Simulation summary

formula; case; method; remark; spin-up minus spin-down s-electron count in the atomic PAW sphere [electrons]; np↑ − np↓ within the atomic PAW sphere [electrons]; d-projected spin population within the atomic PAW sphere [electrons]
low-density amorphous InGaZnO4 (5.53 g/cm³); "Ga atom (neighbours O at 1.86, 1.86 and 1.89 Å; nearest metal Zn at 3.18 Å; 1.78 Å from the defect) with the most spin in its sphere at an O vacancy (charge +1; the missing O was bonded to 2 In and 1 Ga; nearest metals Ga at 1.8 Å, In at 2.4 Å, In at 3.0 Å, Zn at 3.1 Å and In at 3.4 Å)"; LAK on r2SCAN geometries; "a learned potential made the glass; it may ionize in a larger cell; this form is never the stable one in HSE06"; 0.123; 0.094; 0.006